Simulation summary

At the PET-OMat-S (machine-learned potential) level, Hf2TiCN2 [Imm2, #44] shows a bulk modulus B0 of 245 GPa.
At the r2SCAN+rVV10 level, a freestanding sheet of ordered MoTe1.5S0.5 [Cm, #8] (3-layer stack) (remark: doubtful) shows an electron affinity of 3.76 eV.
According to vdW-DF-cx, VCrSe2 (10-10) [P-3m1, #164] (6.3-Å-thick slab) (remark: not the ground state; doubtful: it includes the strain energy of another functional's geometry) has a γ_surf of 0.80 J/m².
According to MACE-MPA-0 (machine-learned potential), a neutral missing O atom (v_O) (next to 2 Hf and 1 Zr) in ordered Hf0.5Zr0.5O2 [P2_1/c, #14] (supercell size: 36 atoms, reference: pure elements) has a defect formation enthalpy ΔHf of 5.59 eV.
At the PBEsol level, a neutral missing Th atom (v_Th) (next to 4 Ga and 8 Si) in ThGaSi [I-4m2, #119] (supercell size: 30 atoms, reference: pure elements) shows a defect formation enthalpy ΔHf of 3.66 eV.
At the LDA level, Mg4ZrGeO8 [I-4, #82] shows a CBM effective mass of 0.38 m0.
According to r2SCAN, CsAg3S2 (1 0 0) [C2/m, #12] (7.3-Å-thick slab) has an electron affinity of 2.95 eV.
According to PBEsol, a Ga atom occupying a Ge lattice site (Ga_Ge) in ordered Ge0.75Si0.25O2 [R-3, #148] (site fraction 1/6) has a substitution energy of 0.72 eV.
Experiment gives FeSi (P213) a = 4.49 Å (cubic). According to PBEsol, ε-FeSi [P213] has an a-axis lattice constant of 4.423 angstrom.
At the SevenNet-0 (machine-learned potential) level, Na3AgTa2Sb2O12 [R3] shows a bulk modulus B0 of 147 GPa.
According to PBE, IrCoCu2Al4 [Cmm2, #35] has a density of electronic states g(E) within roughly 0.4 eV on either side of the Fermi level of 0.109 states/eV per atom.
According to PBEsol, a neutral O vacancy (6-fold site) in Sr2HfRuO6 [I4/m] (30-atom cell, from the pure elements) (remark: doubtful) has a defect formation enthalpy ΔHf of 5.01 eV.